Relaxed structures from a DFT study of Ti on Al's site next to Zr on Al's site in AlN (P63mc)

They can include metastable forms, forms that only their symmetry keeps from distorting, and reference structures, such as a clean host or a free molecule. Many lattices were held, and may come from another functional. Learned potentials proposed many of the starting structures, and made any amorphous part.

A supercell with the defect (78 Al, 80 N, 1 Ti and 1 Zr atoms, charge +1, net moment 1 μB), relaxed in HSE06:
160
Lattice="-12.4285 0 0 6.2142 -5.3817 9.9579 -1.5536 13.4542 0" pbc="T T T"
Al -7.747 4.509 0.001
Al -4.663 4.489 0.003
Al -9.308 7.164 0.005
Al -6.209 7.181 0.007
Al -3.124 7.169 0.006
Al -10.845 9.819 0.004
Al -1.585 9.821 0.005
Al -7.76 9.86 0.005
Al -4.669 9.865 0.006
Al -9.272 12.558 0.004
Al -6.214 12.559 0.004
Al -3.157 12.56 0.004
N -9.167 1.876 1.842
N -0.154 1.877 1.842
N -7.767 -0.899 1.907
N -4.661 -0.896 1.907
N -1.554 -0.897 1.906
N -6.184 1.801 1.892
N -3.138 1.803 1.892
N -10.875 4.472 1.894
N -7.74 4.516 1.903
N -4.663 4.493 1.905
N -1.579 4.515 1.894
N -9.309 7.157 1.909
N -6.208 7.186 1.911
N -3.124 7.17 1.908
N -0.001 7.164 1.897
N -10.853 9.812 1.898
N -1.576 9.814 1.899
N -7.764 9.862 1.91
N -4.665 9.868 1.91
N -12.428 12.353 1.896
Zr -10.875 0.88 2.333
Al -7.695 0.897 2.493
Al -4.661 0.897 2.494
Al -1.626 0.899 2.493
Al -9.283 3.649 2.488
Al -6.204 3.592 2.489
Al -3.116 3.597 2.487
Al -0.039 3.65 2.489
Al -10.874 6.278 2.485
Al -7.748 6.293 2.508
Al -4.669 6.279 2.506
Al -1.566 6.294 2.49
Al -9.302 8.944 2.498
Al -6.211 8.97 2.508
Al -3.129 8.95 2.5
Al 0 8.951 2.488
Al -10.833 11.578 2.499
Al -1.595 11.579 2.499
Al -7.759 11.652 2.498
Al -4.669 11.655 2.499
N -9.315 -1.803 4.39
N -6.214 -1.795 4.397
N -3.107 -1.793 4.397
N -0.006 -1.803 4.39
N -7.765 0.899 4.385
N -4.661 0.898 4.392
N -1.556 0.899 4.384
N 1.552 0.895 4.422
N -9.32 3.589 4.381
N -6.214 3.583 4.388
N -3.105 3.587 4.387
N -0.003 3.59 4.382
N -7.758 6.283 4.418
N -4.669 6.281 4.417
N -1.554 6.28 4.387
N 1.552 6.274 4.382
N -9.317 8.966 4.397
N -6.214 8.967 4.419
N -3.113 8.969 4.399
N 0 8.967 4.386
Al -7.768 -0.897 4.98
Al -4.66 -0.894 4.98
Al -1.554 -0.896 4.98
Al 1.553 -0.928 4.992
Al -9.301 1.806 4.997
Al -6.209 1.795 4.986
Al -3.111 1.796 4.983
Al -0.022 1.808 4.998
Al -7.762 4.48 4.979
Al -4.66 4.476 4.977
Al -1.559 4.489 4.982
Al 1.552 4.486 4.979
Al -9.328 7.172 4.975
Al -6.212 7.181 5.022
Al -3.102 7.174 4.977
Al 0 7.172 4.976
Al -7.77 9.867 4.99
Al -4.659 9.869 4.991
Al -1.554 9.856 4.983
Al 1.554 9.855 4.982
N -6.222 -3.579 6.895
N -3.1 -3.578 6.897
N 0.005 -3.586 6.877
N 3.102 -3.585 6.877
N -7.777 -0.888 6.873
N -4.66 -0.89 6.876
N -1.544 -0.889 6.873
N 1.553 -0.9 6.879
N -6.215 1.793 6.883
N -3.103 1.79 6.878
N 0 1.798 6.881
N 3.105 1.794 6.88
N -7.772 4.469 6.873
N -4.657 4.468 6.873
N -1.552 4.484 6.879
N 1.552 4.483 6.876
N -9.338 7.176 6.868
N -3.092 7.176 6.87
N 0 7.175 6.873
N -6.214 7.181 6.978
Al -7.813 6.255 7.441
Al -4.616 6.253 7.441
Al -6.221 -1.769 7.454
Al -3.099 -1.769 7.456
Al 0 -1.794 7.469
Al 3.106 -1.792 7.468
Al -7.771 0.903 7.472
Al -4.658 0.903 7.47
Al -1.55 0.9 7.473
Al 1.551 0.895 7.468
Al -6.214 3.586 7.469
Al -3.098 3.579 7.47
Al 0 3.59 7.476
Al 3.097 3.583 7.473
Al -1.543 6.276 7.469
Al 1.543 6.276 7.468
Al -6.214 9.016 7.492
Al -3.093 8.966 7.456
Al 0 8.967 7.464
Al 3.093 8.966 7.455
N -6.232 -1.741 9.349
N -7.89 6.219 9.338
N -4.538 6.217 9.339
N -1.534 -4.489 9.354
N 1.554 -4.487 9.362
N 4.64 -4.487 9.353
N -4.661 -4.35 9.425
N 0.002 -1.792 9.37
N 3.104 -1.788 9.368
N -3.088 -1.742 9.352
N -4.658 0.908 9.371
N -1.541 0.906 9.368
N 1.547 0.893 9.367
N 4.651 0.916 9.368
N -6.215 3.597 9.371
N -3.086 3.565 9.368
N 0.002 3.587 9.372
N 3.084 3.569 9.368
N -1.531 6.272 9.371
N 1.531 6.274 9.369
Ti -6.214 7.088 9.788
Al -6.282 -3.518 9.896
Al -3.039 -3.519 9.896
Al -4.661 -0.884 9.945
Al 0.015 -3.582 9.951
Al 3.091 -3.58 9.951
Al 4.642 -0.87 9.954
Al -6.217 1.794 9.956
